Calculated properties

ZnAlAsSe (space group Pmm2) was studied in r²SCAN+rVV10, where its total magnetic moment per atom equals 0.00 μB per atom.
Y₅Fe₂Te₂ (space group Cmcm) was studied in r2SCAN, where its enthalpy of formation equals -0.70 eV/atom.